First-principles data

pristine W(110), tricarbonyl(trimethylenemethane)ruthenium adsorbed on a full inhibitor layer of (dimethylamino)trimethylsilane (bound by SiMe3(NMe2) → SiC5H14N* + ½ H2; 2.0 per nm²), 1.48 nm² supercell by transition-state theory on optB88-vdW//r2SCAN+rVV10 (remark: not checked against measurements; it binds more strongly between the inhibitors; with estimated vibrations) -> lg(k_des/s⁻¹), molecular desorption, T = 150 °C 12.7
SiC (4H polytype, (0001) surface, one OH bound to each top Si), Mo(CO)6 adsorbed, 0.98 nm² supercell by transition-state theory on ωB97M-V//r2SCAN+rVV10 (remark: not checked against measurements; on the hexagonally stacked one of this polytype's two terraces) -> lg(k_des/s⁻¹), molecular desorption, T = 150 °C 12.7
pristine Ru(0001), (1,3-cyclohexadiene)(p-cymene)ruthenium adsorbed on a full inhibitor layer of butanethiol (bound by BuSH → C4H9S* + ½ H2; 5.7 per nm²), 1.57 nm² supercell by transition-state theory on r2SCAN+rVV10 (remark: not checked against measurements; with estimated vibrations) -> lg(k_des/s⁻¹), molecular desorption, T = 150 °C 12.3
α-cristobalite SiO2(101) with 4.9 Si-H per nm², aniline adsorbed, 1.63 nm² cell by transition-state theory on r2SCAN+rVV10 (remark: not checked against measurements) -> lg(k_des/s⁻¹), molecular desorption, T = 150 °C 12.5
bare TiSi2(001) in the C54 phase, tricarbonyl(trimethylenemethane)ruthenium adsorbed on a full inhibitor layer of aniline (bound by aniline → C6H6N* + H*; 4.5 per nm²), less one molecule per cell,, 1.57 nm² supercell by transition-state theory on rev-vdW-DF2//r2SCAN+rVV10 (remark: not checked against measurements; the slab has a lower form; with estimated vibrations) -> lg(k_des/s⁻¹), molecular desorption, T = 150 °C 12.1
pristine Mo(110), triethylaluminium adsorbed on a full inhibitor layer of butanethiol (bound by BuSH → C4H9S* + ½ H2; 5.9 per nm²), less one molecule per cell,, 1.54 nm² supercell by transition-state theory on r2SCAN+rVV10 (remark: not checked against measurements; with estimated vibrations) -> lg(k_des/s⁻¹), molecular desorption, T = 150 °C 12.6
Ge(100)-(2×1), with one H on each dimer atom, GeCl4 adsorbed, 1.28 nm² cell by transition-state theory on r2SCAN+rVV10 (remark: not checked against measurements) -> lg(k_des/s⁻¹), molecular desorption, T = 150 °C 12.7
hydroxylated monoclinic ZrO2(-111), with 4.5 bridging OH per nm², tetrakis(dimethylamido)hafnium adsorbed on a full inhibitor layer of ethanol (bound by EtOH + OH* → C2H5O* + H2O; 4.5 per nm²), 1.33 nm² cell by transition-state theory on optB88-vdW//r2SCAN+rVV10 (remark: not checked against measurements; with estimated vibrations) -> lg(k_des/s⁻¹), molecular desorption, T = 150 °C 10.4, lg(k_des/s⁻¹), molecular desorption, T = 250 °C 12.1